Computed values

At the r2SCAN+rVV10 level, anti-Ruddlesden–Popper Ca4As2O (I4/mmm, No. 139) shows a volume of 22 Å³ per atom.
At the r2SCAN level, Ti3PtN (Pm-3m, No. 221) shows a net magnetic moment of 0.0 μB per atom.
At the r2SCAN level, the (100) surface of rock-salt MgSe (Fm-3m) shows an ionization potential of 5.5 eV.
According to r2SCAN, Ba3Sc2O5Cl2 (I4/mmm, No. 139) has a formation energy of -3.4 eV per atom.